Computed values

| Formula | Symmetry | Functional | Result |
|---|---|---|---|
| yttrium tin arsenide (Y<sub>2</sub>SnAs) | Cmcm | r2SCAN+rVV10 | interband ε2 (0.5 eV) 17; interband ε2 (0.75 eV) 15; interband ε2 (1 eV) 11; interband ε2 (1.25 eV) 11; interband ε2 (1.5 eV) 12; interband ε2 (2 eV) 10 |
| yttrium palladium gold silicide (Y<sub>2</sub>Pd<sub>3</sub>AuSi<sub>4</sub>) | P-4m2 | r²SCAN | interband ε2 (0.5 eV) 33; interband ε2 (0.75 eV) 33; interband ε2 (1 eV) 25; interband ε2 (1.25 eV) 20; interband ε2 (1.5 eV) 13; interband ε2 (2 eV) 11 |
| MgPdZn4 | F-43m | r²SCAN | interband ε2 (0.5 eV) 1.2; interband ε2 (0.75 eV) 13; interband ε2 (1 eV) 38; interband ε2 (1.25 eV) 51; interband ε2 (1.5 eV) 35; interband ε2 (2 eV) 33 |
| calcium iridium phosphide (CaIr<sub>5</sub>P<sub>2</sub>) | Immm | r²SCAN | interband ε2 (0.5 eV) 53; interband ε2 (0.75 eV) 23; interband ε2 (1 eV) 20; interband ε2 (1.25 eV) 28; interband ε2 (1.5 eV) 24; interband ε2 (2 eV) 27 |
| intermetallic Ca<sub>3</sub>LaRh | C2/m | r²SCAN | interband ε2 (0.5 eV) 55; interband ε2 (0.75 eV) 46; interband ε2 (1 eV) 31; interband ε2 (1.25 eV) 22; interband ε2 (1.5 eV) 14; interband ε2 (2 eV) 8.1 |
| YIr2Ga5 | Immm | r²SCAN | interband ε2 (0.5 eV) 45; interband ε2 (0.75 eV) 37; interband ε2 (1 eV) 38; interband ε2 (1.25 eV) 30; interband ε2 (1.5 eV) 21; interband ε2 (2 eV) 20 |
| intermetallic Ca<sub>2</sub>Ag<sub>3</sub>InGa<sub>4</sub> | P-4m2 | r²SCAN | interband ε2 (3 eV) 11; interband ε2 (5 eV) 4.5 |
| intermetallic ScAg<sub>6</sub>Al<sub>6</sub> | Immm | r²SCAN | interband ε2 (3 eV) 16; interband ε2 (5 eV) 4.6 |
| intermetallic Sc<sub>4</sub>NiRh | C2/c | r²SCAN | interband ε2 (3 eV) 14; interband ε2 (5 eV) 6.8 |
| tungsten molybdenum nickel phosphide (WMoNi<sub>2</sub>P<sub>4</sub>) | P-6m2 | r²SCAN | interband ε2 (0.5 eV) 30; interband ε2 (0.75 eV) 34; interband ε2 (1 eV) 25; interband ε2 (1.25 eV) 20; interband ε2 (1.5 eV) 18; interband ε2 (2 eV) 19 |
| calcium lanthanum hafnium arsenide (CaLa<sub>2</sub>HfAs<sub>4</sub>) | P2/m | r2SCAN+rVV10 | interband ε2 (0.5 eV) 4.6; interband ε2 (0.75 eV) 9.1; interband ε2 (1 eV) 12; interband ε2 (1.25 eV) 12; interband ε2 (1.5 eV) 11; interband ε2 (2 eV) 11 |
| intermetallic Y<sub>2</sub>RuRhAl | Imm2 | r²SCAN | interband ε2 (0.5 eV) 40; interband ε2 (0.75 eV) 49; interband ε2 (1 eV) 31; interband ε2 (1.25 eV) 21; interband ε2 (1.5 eV) 20; interband ε2 (2 eV) 15 |
| intermetallic Au<sub>6</sub>ZnIn | Fmmm | r²SCAN | interband ε2 (3 eV) 6.6; interband ε2 (5 eV) 4.6 |
| niobium telluride (Nb<sub>3</sub>Te<sub>4</sub>) | P6<sub>3</sub>/m | r2SCAN+rVV10 | interband ε2 (0.5 eV) 8.1; interband ε2 (0.75 eV) 4.4; interband ε2 (1 eV) 7.0; interband ε2 (1.25 eV) 12; interband ε2 (1.5 eV) 12; interband ε2 (2 eV) 18 |
| nickel gold antimonide (NiAuSb<sub>2</sub>) | P-3m1 | r²SCAN | interband ε2 (0.5 eV) 46; interband ε2 (0.75 eV) 48; interband ε2 (1 eV) 43; interband ε2 (1.25 eV) 47; interband ε2 (1.5 eV) 35; interband ε2 (2 eV) 23 |
| Ta3NbIn2C2 | P3m1 | r²SCAN | interband ε2 (0.5 eV) 22; interband ε2 (0.75 eV) 24; interband ε2 (1 eV) 34; interband ε2 (1.25 eV) 28; interband ε2 (1.5 eV) 16; interband ε2 (2 eV) 15 |
| yttrium zirconium antimonide (Y<sub>3</sub>ZrSb<sub>4</sub>) | Cmmm | r2SCAN+rVV10 | interband ε2 (0.5 eV) 6.9; interband ε2 (0.75 eV) 7.9; interband ε2 (1 eV) 9.0; interband ε2 (1.25 eV) 9.5; interband ε2 (1.5 eV) 10; interband ε2 (2 eV) 13 |
| Ca2 Cu1 Ge1 Si2 | Fmmm | r²SCAN | interband ε2 (3 eV) 13; interband ε2 (5 eV) 7.0 |
| TmMo6Se8 | R-3 | r²SCAN | interband ε2 (3 eV) 13; interband ε2 (5 eV) 13 |
| intermetallic MgPd<sub>15</sub>Bi<sub>4</sub> | P4/mmm | r²SCAN | interband ε2 (3 eV) 12; interband ε2 (5 eV) 6.9 |
| intermetallic BaPtZn<sub>2</sub> | R-3m | r²SCAN | interband ε2 (0.5 eV) 33; interband ε2 (0.75 eV) 30; interband ε2 (1 eV) 28; interband ε2 (1.25 eV) 21; interband ε2 (1.5 eV) 17; interband ε2 (2 eV) 9.8 |
| SrAg3In3 | Pmmn | r²SCAN | interband ε2 (0.5 eV) 106; interband ε2 (0.75 eV) 69; interband ε2 (1 eV) 48; interband ε2 (1.25 eV) 36; interband ε2 (1.5 eV) 22; interband ε2 (2 eV) 14 |
| Au1 S3 Se4 Y8 | R-3m | r²SCAN | interband ε2 (0.5 eV) 42; interband ε2 (0.75 eV) 35; interband ε2 (1 eV) 25; interband ε2 (1.25 eV) 18; interband ε2 (1.5 eV) 12; interband ε2 (2 eV) 7.6 |
| Ge3 S1 Sc8 Te4 | R-3m | r²SCAN | interband ε2 (0.5 eV) 3.2; interband ε2 (0.75 eV) 3.4; interband ε2 (1 eV) 7.5; interband ε2 (1.25 eV) 11; interband ε2 (1.5 eV) 13; interband ε2 (2 eV) 13 |
| intermetallic Sr<sub>5</sub>MgIn<sub>4</sub> | P4/mmm | r²SCAN | interband ε2 (3 eV) 5.3; interband ε2 (5 eV) 3.7 |
| strontium palladium boride (SrPd<sub>3</sub>B) | I4mm | r²SCAN | interband ε2 (0.5 eV) 1.4; interband ε2 (0.75 eV) 13; interband ε2 (1 eV) 23; interband ε2 (1.25 eV) 31; interband ε2 (1.5 eV) 20; interband ε2 (2 eV) 21 |
| titanium niobium aluminum carbide (Ti<sub>3</sub>NbAl<sub>2</sub>C<sub>2</sub>) | P3m1 | r²SCAN | interband ε2 (0.5 eV) 38; interband ε2 (0.75 eV) 34; interband ε2 (1 eV) 31; interband ε2 (1.25 eV) 25; interband ε2 (1.5 eV) 20; interband ε2 (2 eV) 15 |
| Na3Ba7Pt2 | Cmmm | r²SCAN | interband ε2 (0.5 eV) 42; interband ε2 (0.75 eV) 27; interband ε2 (1 eV) 24; interband ε2 (1.25 eV) 17; interband ε2 (1.5 eV) 13; interband ε2 (2 eV) 4.4 |
| intermetallic Mg<sub>4</sub>Ag<sub>3</sub>Au<sub>2</sub> | C2/m | r²SCAN | interband ε2 (0.5 eV) 79; interband ε2 (0.75 eV) 43; interband ε2 (1 eV) 25; interband ε2 (1.25 eV) 15; interband ε2 (1.5 eV) 9.7; interband ε2 (2 eV) 12 |
| intermetallic NbW<sub>2</sub>Mo | Immm | r²SCAN | interband ε2 (0.5 eV) 33; interband ε2 (0.75 eV) 27; interband ε2 (1 eV) 33; interband ε2 (1.25 eV) 34; interband ε2 (1.5 eV) 32; interband ε2 (2 eV) 24 |
| intermetallic Ca<sub>3</sub>Zn<sub>4</sub>Sn<sub>2</sub> | C2/m | r²SCAN | interband ε2 (0.5 eV) 16; interband ε2 (0.75 eV) 24; interband ε2 (1 eV) 23; interband ε2 (1.25 eV) 29; interband ε2 (1.5 eV) 27; interband ε2 (2 eV) 24 |
| Sb1 Se4 Sn1 | P2/m | r2SCAN+rVV10 | interband ε2 (0.5 eV) 0.00; interband ε2 (0.75 eV) 0.03; interband ε2 (1 eV) 4.3; interband ε2 (1.25 eV) 7.1; interband ε2 (1.5 eV) 4.5; interband ε2 (2 eV) 4.4 |